Computed values

* tetragonal Ni$_2$In$_2$SnSb [P$\bar{4}$m2]: PBEsol density of states N(E) averaged over approximately E$_F$ ± 0.2 eV 0.439 states/eV per atom, modulus of rigidity (Hill average) 36.47 GPa, Young's modulus (Voigt–Reuss–Hill average) 96.73 GPa, C$_{11}$ 135.4 GPa, C$_{12}$ 80.63 GPa, C$_{13}$ 62.55 GPa
* tetragonal Sr$_2$NbO$_4$ [I4/mmm], uniaxially strained by +1% along [110]: HSEsol density of states N(E) averaged over approximately E$_F$ ± 0.2 eV 0.270 states/eV per atom, strain energy per atom 0.543 meV atom⁻¹, uniaxial normal stress (compression negative) 1.216 GPa
* triclinic ordered InSn$_{0.5}$Ge$_{0.5}$As [P1]: WC density of states N(E) averaged over approximately E$_F$ ± 0.2 eV 0.223 states/eV per atom
* trigonal NbV$_2$RuN$_4$ [P3m1]: r2SCAN density of states N(E) averaged over approximately E$_F$ ± 0.2 eV 0.552 states/eV per atom
* tetragonal SbB$_3$N$_4$ [P$\bar{4}$m2]: mBEEF density of states N(E) averaged over approximately E$_F$ ± 0.2 eV 0.155 states/eV per atom
* tetragonal Ta$_2$Si [I4/mcm], uniaxially strained by +1.2% along [100]: HSE06 density of states N(E) averaged over approximately E$_F$ ± 0.2 eV 0.380 states/eV per atom, strain energy per atom 1.486 meV atom⁻¹, uniaxial normal stress (compression negative) 2.763 GPa
* orthorhombic ZrGaAl [Pmma]: v2-sregTM density of states N(E) averaged over approximately E$_F$ ± 0.2 eV 0.337 states/eV per atom
* Nb4Ta3Mo2 [P-3m1]: PBEsol density of states N(E) averaged over approximately E$_F$ ± 0.2 eV 1.005 states/eV per atom
* Ti2Pd2Cu2InAl [P-4m2]: LDA density of states N(E) averaged over approximately E$_F$ ± 0.2 eV 0.519 states/eV per atom
* tetragonal LaSc$_2$Ni [P4/mmm]: r2SCAN+rVV10 density of states N(E) averaged over approximately E$_F$ ± 0.2 eV 1.041 states/eV per atom, ⟨v$_F$⟩ 3.405 10⁵ m/s
* monoclinic HfVSe$_2$Te$_2$ [P2/m], with the lattice vectors of HfZrSe$_2$Te$_2$: rVV10 density of states N(E) averaged over approximately E$_F$ ± 0.2 eV 0.543 states/eV per atom, spin polarization near the Fermi level 67.37 %, largest on-site spin moment 1.507 μ_B
* cubic TiP [Fm$\bar{3}$m], with the lattice vectors of AlP: HISS density of states N(E) averaged over approximately E$_F$ ± 0.2 eV 0.518 states/eV per atom, ⟨v$_F$⟩ 6.806 10⁵ m/s
* orthorhombic ordered Ba$_{0.5}$Ca$_{0.5}$Cu$_2$Si$_2$ [Cmmm], with the lattice vectors of BaCaAu$_4$Si$_4$: PBEsol density of states N(E) averaged over approximately E$_F$ ± 0.2 eV 0.398 states/eV per atom
* rhombohedral RuPt$_2$Al$_4$ [R$\bar{3}$m]: PBEsol density of states N(E) averaged over approximately E$_F$ ± 0.2 eV 0.267 states/eV per atom, modulus of rigidity (Hill average) 89.62 GPa, Young's modulus (Voigt–Reuss–Hill average) 230.1 GPa, C$_{11}$ 307.0 GPa, C$_{12}$ 118.4 GPa, C$_{13}$ 111.3 GPa
* HfNiSi [P4/nmm]: HSE06 density of states N(E) averaged over approximately E$_F$ ± 0.2 eV 0.335 states/eV per atom, modulus of rigidity (Hill average) 94.32 GPa, Young's modulus (Voigt–Reuss–Hill average) 239.3 GPa, C$_{11}$ 273.5 GPa, C$_{12}$ 96.45 GPa, C$_{13}$ 122.6 GPa
* tetragonal VPd$_2$Pt [P4/mmm], biaxial ε$_∥$ = -2.4%, (100) plane: r2SCAN+SOC density of states N(E) averaged over approximately E$_F$ ± 0.2 eV 0.802 states/eV per atom, largest on-site spin moment 1.589 μ_B, maximum absolute m$_{orb}$ over all atomic sites 0.066 μ_B
* rock salt InSe [Fm$\bar{3}$m], biaxial ε$_∥$ = +2.25%, (001) plane: optB88-vdW density of states N(E) averaged over approximately E$_F$ ± 0.2 eV 0.505 states/eV per atom, ⟨v$_F$⟩ 7.843 10⁵ m/s
* As3BN4 [P-43m]: SOGGA density of states N(E) averaged over approximately E$_F$ ± 0.2 eV 0.533 states/eV per atom
* monoclinic WTi$_3$Si$_3$Ge [Pm]: PBEsol density of states N(E) averaged over approximately E$_F$ ± 0.2 eV 0.517 states/eV per atom, modulus of rigidity (Hill average) 65.68 GPa, Young's modulus (Voigt–Reuss–Hill average) 173.4 GPa, polycrystalline Poisson's ratio ν (Hill average) 0.320, polycrystalline P-wave velocity 6.039 km/s, v$_t$ (polycrystal) 3.107 km/s
* TiZn2Ga [P4/mmm], on the lattice of VZn2Ga: HSE06 density of states N(E) averaged over approximately E$_F$ ± 0.2 eV 0.277 states/eV per atom, ⟨v$_F$⟩ 6.825 10⁵ m/s
* tetragonal Pt$_2$CoAl$_3$ [P4/mmm]: HSE06 density of states N(E) averaged over approximately E$_F$ ± 0.2 eV 0.224 states/eV per atom
* tetragonal Hf$_3$Te$_2$ [I4/mmm]: rVV10 density of states N(E) averaged over approximately E$_F$ ± 0.2 eV 0.560 states/eV per atom
* rhombohedral ordered Sn$_{0.5}$Ge$_{0.5}$ [R$\bar{3}$m], biaxial ε$_∥$ = +1%, (0001) plane: LDA density of states N(E) averaged over approximately E$_F$ ± 0.2 eV 0.187 states/eV per atom, ⟨v$_F$⟩ 5.150 10⁵ m/s
* Sn3Si6C [Imm2], at 4 GPa: vdW-DF2 density of states N(E) averaged over approximately E$_F$ ± 0.2 eV 0.133 states/eV per atom